Simulation summary

Within r²SCAN+D3(BJ), Li2O2Pd (No. 71) ((100) plane strained biaxially by +2%) is found to have a computed lowest direct bandgap of 2.033 eV.
A freestanding sheet of gallium(II) sulfide was studied in rSCAN, where its ionization potential equals 6.58 eV.
cubic Laves phase Co2Zr (non-spin-polarized) was studied in WC (remark: doubtful: it includes the strain energy of another functional's geometry), where its energy relative to the ferromagnetically initialized state equals -0.71 meV per Co atom.
Ge3Pd2Pt4 (No. 38) was studied in PBE, where its electronic density of states near the Fermi level (within about 0.2 eV) equals 0.264 states/eV per atom.
Within PET-OMat-S (machine-learned potential), CNa2SeZn2 (No. 99) (uniaxial strain ε = +2.4% along [001]) is found to have a volume of 18.8 Å³/atom.
Within r²SCAN, Mo2W (No. 164) ((0001) plane strained biaxially by -1%) is found to have a volume of 15.6 Å³/atom.
STeZn2 (No. 156) was studied in Stillinger-Weber (force field), where its lowest zone-centre optic mode frequency (negative when imaginary) equals 84.87 cm^-1.
Within LDA, SSeZn2 (No. 38) is found to have a volume of 18.9 Å³/atom.
Within r²SCAN+rVV10, Cu2Ru4Ta3Ti3 (No. 164) (+2.4% (0001) biaxial strain, out-of-plane dimension fixed) (remark: doubtful: the average over energy may be far from the value at the Fermi level itself, and can even change the other way) is found to have an electronic density of states near the Fermi level (within about 0.4 eV) of 0.550 states/eV per atom.
AlAsGaN (No. 156) (-2.4% (0001) biaxial strain, out-of-plane dimension fixed) was studied in RPBE, where its computed energy band gap equals 0.00 eV.
Within PBEsol, Ni2Cu2N (P4/mmm) is found to have a magnetic moment per atom of 0.06 μB/atom.
AgRb5Te3 (No. 189) was studied in r²SCAN, where its computed lowest direct bandgap equals 1.492 eV.
Within HSE06@PBE, a freestanding sheet of As2Ge3P4Si3 is found to have a computed lowest direct bandgap of 2.520 eV.
Within PBEsol, Ge3Ni4Si (No. 6) ((001) plane strained biaxially by -2%) is found to have an electronic density of states near the Fermi level (within about 0.2 eV) of 0.319 states/eV per atom, an E_strained − E_unstrained of 8.550 meV/atom and a direction-averaged in-plane stress σip (positive for tension) of -5.364 GPa.
Ge4Na2Ni3Pd3 (No. 191) (uniaxial strain ε = +1% along [0001]) was studied in PET-OMat-S (machine-learned potential), where its E_strained − E_unstrained equals 0.669 meV/atom and its uniaxial stress (tension positive) equals 1.312 GPa.
MgO4Te (No. 63) was studied in HSE06@PBE, where its computed energy band gap equals 3.37 eV.
Within r²SCAN, Cu4Ga2O7 (P63/mmc) is found to have an electronic density of states near the Fermi level (within about 0.4 eV) of 0.505 states/eV per atom, a spin polarization near the Fermi level of -77.49 % and a highest spin moment of any atom of 0.635 μ_B.
IrRu (No. 123) ((001) plane strained biaxially by +1.5%) was studied in PBEsol, where its relative change in the (001) interplanar spacing equals -1.186 %.
Al2AsSb (No. 156) (uniaxial strain ε = +2% along [0001]) was studied in PBE+D3(BJ), where its volume equals 26.1 Å³/atom.
Cr2PAs (P-6m2) (at 4.5 GPa) was studied in PBEsol, where its magnetic moment per atom equals 0.99 μB/atom.
CaO6PbZr2 (No. 123) was studied in MACE-MPA-0 (machine-learned potential), where its volume equals 14.6 Å³/atom.
Al6AsP5 (No. 156) was studied in GFN1-xTB (tight binding), where its Hill shear modulus equals 35.50 GPa, its Young's modulus (Voigt–Reuss–Hill average) equals 90.91 GPa, its elastic stiffness c11 equals 123.5 GPa, its elastic stiffness c12 equals 45.48 GPa, its elastic stiffness c13 equals 38.00 GPa and its elastic stiffness c33 equals 131.4 GPa.
Within PBEsol, a freestanding sheet of BiSbSe2Te (uniaxially strained by +4% along a shortest lattice vector) is found to have an EA of 5.00 eV.
Within MACE-MPA-0 (machine-learned potential), AlSb (F-43m) (+1.6% biaxial strain in the (001) plane) is found to have an E_strained − E_unstrained of 3.330 meV/atom and a direction-averaged in-plane stress σip (positive for tension) of 1.098 GPa.